Calculated properties

Mn2CdO3 (Imm2), start: HSE06 by spin-polarised G₀W₀@HSE06 -> HSE06+G0W0 offset of the lowest empty d level above the conduction band minimum 4.53 eV
FeSr2SiO6 (Fm-3m) by r²SCAN+U -> volume 11.0 Å³ per atom
Pb25O42 (Cm), spin-paired calculation by r²SCAN+rVV10 -> calculated band gap 0.27 eV
SnBr2 (tin dibromide) (Pnma) by optB86b-vdW -> calculated band gap 2.62 eV [experimental value: band gap = 3.4 eV]
NiLi6Cl8 (Fm-3m) by r²SCAN+rVV10 -> density ρ 2.46 g/cm3, signed distance to the hull of all other phases (positive above) 1 meV atom⁻¹, atomisation energy per atom 3.60 eV per atom
CaOs2Si2 (I4/mmm) by DFT (PBE) -> formation energy from the elements -0.51 eV per atom
BiZr2 (C2/m) by DFT (PBE) -> density ρ 9.01 g/cm3, signed distance to the hull of all other phases (positive above) -10 meV atom⁻¹, atomisation energy per atom 5.31 eV per atom, density of states at the Fermi energy 0.87 per eV per atom
Mg3BaSiN4 (P-1) by DFT (r2SCAN) -> magnetic moment 0.00 μB/atom